Simulation summary

DFT-r2SCAN predicts that BaPt2Ga2 (P4/nmm, tetragonal) has an absorption of a small sphere in water (400 to 700 nm) of 26 μm²/μm³ and an absorption of a small sphere in water (700 to 1350 nm) of 5.5 μm²/μm³.
DFT-r2SCAN predicts that TbRuAsO (P4/nmm, tetragonal) has an absorption of a small sphere in water (400 to 700 nm) of 13 μm²/μm³ and an absorption of a small sphere in water (700 to 1350 nm) of 3.7 μm²/μm³.
DFT-r2SCAN gives Li6HgSn (R-3m, rhombohedral) an absorption of a small sphere in water (400 to 700 nm) of 36 μm²/μm³ and an absorption of a small sphere in water (700 to 1350 nm) of 5.5 μm²/μm³.
DFT-r2SCAN gives HfPd2Zn (I4/mmm) an absorption of a small sphere in water (400 to 700 nm) of 13 μm²/μm³ and an absorption of a small sphere in water (700 to 1350 nm) of 4.3 μm²/μm³.